First-principles data

Calculations on the •Ge≡Ge3 defect near the Al2O3/Ge(001) interface (0.7 Å into the Ge from interface 1, the upper (001) face of Ge against Al2O3, total charge 0, reaction: Ge-H + H′2 → Ge-H′ + HH′) with RPBE (remark: one path at one site in one model; an end point may not be fully relaxed; the path dips below its start; not checked against measurements) yield an energy of the initial state relative to the neutral passivated site alone and H2 in the gas of 0.45 eV. With r2SCAN+rVV10//rev-vdW-DF2, we obtain for the reaction SiHCl3* → SiHCl2* + Cl* on Si-terminated PtSi(011) (axes b < a < c) precovered with 15.8 Si per nm² (1.58 nm² cell) (remark: not checked against measurements; the surface itself rearranges; the layer rearranges into a lower form than its reference; the layer rearranges into a higher form than its reference, and a lower one may exist; the search may have missed a lower arrangement of the layer) a reaction energy (each species adsorbed separately) of -0.94 eV. With DLPNO-CCSD(T)/CBS//B3LYP-D4 plus ωB97M-V/SMD solvation, we obtain for OH⁻-induced cleavage of the Si-C bond of SiF3-CH2Cl in water (cluster model of an as-deposited or plasma-treated low-k film) (microsolvated by 3 extra waters, 1 mol/L etchant, associative route) (remark: this method missed its lab check) a Gibbs energy barrier at 25 °C (largest rise from the reactants or any minimum reached first) of 134.5 kJ/mol and a log10 of the Eyring rate per bond in s⁻¹ (25 °C, 1 mol/L of etchant) of -10.8. Calculations on a bilayer of α-In2Se3-type In2S3 (fourfold side down) on α-In2Se3-type In2S3 (fourfold side up) sliding from AcBbA BcCaB to AcBbA CaAbC stacking (compressed along the stacking direction at 1 GPa, stacking written bottom first, anions in caps) with rev-vdW-DF2 (remark: not checked against measurements) yield a 2D elastic constant C11 of one layer of 78.2 N/m and a 2D elastic constant C12 of one layer of 28.0 N/m.